{"compound": "clean GaP(110)", "system": "reaction Zn (adatom) + Ga (top layer) → Zn (top layer) + Ga (adatom) (incorporation of an adatom), 1.25 nm² cell", "method": "rev-vdW-DF2//r²SCAN+rVV10", "remark": "not checked against measurements", "incorporation reaction energy, < 0 if favourable [eV]": -0.23}